Q: What does HSE06 give for the Si_As-V_As complex in GaAs (total spin moment of 1 μB in the -1 charge state and 0 μB in the -2 charge state, with a metastable structure in the -1 charge state) (remark: one charge is never the lowest (negative U); the pair isn't bound at some charges; one vibration describes it poorly; such values missed their lab check)?
A: The Huang–Rhys factor for lattice relaxation after the charge-state change -2 → -1, evaluated in charge state -1 is 53, the effective phonon energy at charge -1, -1/-2 configuration coordinate is 9 meV, the Huang–Rhys factor for lattice relaxation after the charge-state change -1 → -2, evaluated in charge state -2 is 40, the effective phonon energy at charge -2, -1/-2 configuration coordinate is 13 meV and the PL FWHM (0 K, hole capture, initial charge -2) is 0.09 eV.

Task: estimate the r2SCAN result for Mg_Ge in quartz-type GeO₂ (total spin moment of 0 μB in the 0 charge state and 1 μB in the -1 charge state, with a metastable structure in the 0 charge state) (remark: it has rearranged away from the named sites; a lower electronic state was found; one vibration describes it poorly; from an extrapolated curve; such values missed their lab check).
Answer: Huang–Rhys factor for lattice relaxation after the charge-state change 0 → -1, evaluated in charge state -1 210

Task: estimate the DD-r2SCAN result for S_O in monoclinic Ga₂O₃ (O site with 3 Ga ligands, mean bond length 1.91 Å, net spin moment 0 μB when the charge is +4 and 1 μB when it is +3, metastable geometry at charge +4) (remark: it has rearranged away from the named sites; the same atoms are lower as another defect; a lower electronic state was found; one charge is never the lowest (negative U); one vibration describes it poorly; from an extrapolated curve; such values missed their lab check).
Answer: Huang–Rhys factor for lattice relaxation after the charge-state change +4 → +3, evaluated in charge state +3 84

Q: What does HSE06 give for Bᵢ in α-quartz SiO₂ in P3₂21 (total spin moment of 1 μB in the 0 charge state and 0 μB in the -1 charge state, with a metastable structure in the -1 charge state) (remark: one charge is never the lowest (negative U); a lower electronic state was found; one vibration describes it poorly; such values missed their lab check)?
A: The Huang–Rhys factor for lattice relaxation after the charge-state change -1 → 0, evaluated in charge state 0 is 89, the effective phonon energy at charge 0, 0/-1 configuration coordinate is 24 meV, the Huang–Rhys factor for lattice relaxation after the charge-state change 0 → -1, evaluated in charge state -1 is 52, the effective phonon energy at charge -1, 0/-1 configuration coordinate is 40 meV and the PL FWHM (0 K, hole capture, initial charge -1) is 0.64 eV.

Task: estimate the HSE06 result for the Fᵢ-Hᵢ complex in GaN (spin-polarized, total moment 0 μB at charge state +2 and 1 μB at charge state +1) (remark: the same atoms are lower as another defect; it has rearranged away from the named sites; one vibration describes it poorly; from an extrapolated curve; such values missed their lab check).
Answer: Huang–Rhys factor for lattice relaxation after the charge-state change +1 → +2, evaluated in charge state +2 55 and Huang–Rhys factor for lattice relaxation after the charge-state change +2 → +1, evaluated in charge state +1 130

Task: estimate the HISS result for the Ca_Al-Hᵢ complex in AlN (total spin moment of 0 μB in the 0 charge state and 1 μB in the -1 charge state, with a metastable structure in the -1 charge state) (remark: one charge is never the lowest (negative U); one vibration describes it poorly; from an extrapolated curve; such values missed their lab check).
Answer: Huang–Rhys factor for lattice relaxation after the charge-state change 0 → -1, evaluated in charge state -1 25